With r2SCAN, we obtain for Nb2TaO7F (#65) a cohesive energy per atom with spin-orbit coupling (SOC) of 6.75 eV atom⁻¹.

With r²SCAN+U+rVV10, we obtain for Cr2XeF10 (P-1) a ΔE to next VB (same spin) of 0.00 eV and an energy separation between the spin-up and spin-down valence-band maxima of 0.01 eV.